Simulation summary

| Formula | Space group | Case | Method | Remark | Surface energy [J/m^2] |
|---|---|---|---|---|---|
| ZnMn6O7 | R3 | (21-34) surface | r2SCAN+U | - | 1.13 |
| V$_6$InGa(111) slab | Pm$\bar{3}$ | - | r2SCAN | - | 2.17 |
| TaNb$_4$Fe$_4$P$_4$(210) slab | I4/m | - | r2SCAN | - | 2.29 |
| BaCdAs2 | Imm2 | (150) surface, another cut | r2SCAN | - | 0.53 |
| BaSrRuNbO$_6$(10$\bar{1}$1) slab | P6$_3$/mmc | - | r2SCAN | - | 1.50 |
| V$_6$InSn(001) slab | Amm2 | - | r2SCAN | - | 1.61 |
| Ti6VFe5N2 | R-3m | (10-11) surface | r2SCAN | - | 2.22 |
| CsK$_3$CdAsP(0001) slab | R3m | - | r2SCAN | - | 0.13 |
| alpha-LiAlH$_4$(11$\bar{1}$) slab | - | - | r2SCAN | perhaps lowered by a distortion | 0.22 |
| Zr4Sb3 | I-43d | (321) surface | r2SCAN | - | 1.32 |
| CuZr$_2$N$_3$(10$\bar{1}$2) slab | P6$_3$/mmc | - | r2SCAN | - | 1.82 |
| CO | Pnma | (101) surface | r2SCAN+rVV10 | - | 0.05 |
| MnPd$_4$B(010) slab | Cmmm | - | r2SCAN | - | 1.09 |
| Sc$_3$Co$_4$Pd$_2$In$_2$Sn(010) slab | Immm | - | r2SCAN+rVV10 | - | 1.69 |
| orthorhombic perovskite SrTcO$_3$(121) slab | Pnma | - | r2SCAN | - | 1.48 |
| La2MgGeO6 | P-1 | (10-1) surface | r2SCAN | - | 1.20 |